We ran r2SCAN-D4/SMD//B3LYP-D4 on Si-Si bond cleavage in SiH(OH)₂-SiH₃ (a cluster model of silicon) by OH⁻ in aqueous solution (3 further explicit waters, etchant at 1 mol/L, associative path) (remark: this method missed its lab check) and found that its overall free-energy barrier ΔG‡ (25 °C, largest climb from the reactants or any earlier minimum) is 42.6 kJ/mol and its log10 of the Eyring rate constant per bond (s⁻¹) at 25 °C and 1 M etchant is 5.3.
When the HF-aided reaction of Si(OH)₃-NH₂ (SiN cluster model) with liquid water to break the Si-N bond (3 further explicit waters, etchant at 1 mol/L, an alternative to the lowest path found, associative path) is calculated with ωB97M-V/C-PCM//B3LYP-D4 (remark: this method missed its lab check; ωB97M-V's Si-N barriers are far below those from measured etch rates), the overall free-energy barrier ΔG‡ (25 °C, largest climb from the reactants or any earlier minimum) is 50.8 kJ/mol.
When the aqueous reaction Si(NH₂)₃-NH₂ + HF + CH3COOH (Si–N cleavage, silicon nitride cluster model) (3 further explicit waters, etchant at 1 mol/L, its parts already together, associative path) is calculated with LC-ωPBE-D3(BJ)/SMD//B3LYP-D4 (remark: this method missed its lab check; ωB97M-V's Si-N barriers are far below those from measured etch rates), the maximum Gibbs energy rise from the reactants or any on- or off-path minimum to a later transition state at 25 °C is 44.1 kJ/mol and the base-10 logarithm of the per-bond Eyring rate in s⁻¹ at 25 °C and a pre-associated etchant concentration of 1 mol L⁻¹ is 5.1.
We ran ωB97M-V/SMD//B3LYP-D4 on aqueous Si-O bond rupture in the SiF₃-OSi(NH₂)₃ cluster model of Si oxynitride with HF₂⁻ as the etching species (3 further explicit waters, etchant at 1 mol/L, a second alternative to the lowest path found, associative path) (remark: this method missed its lab check; rough, as a constrained structure stands in for a saddle) and found that its overall free-energy barrier ΔG‡ (25 °C, largest climb from the reactants or any earlier minimum) is 64.3 kJ/mol.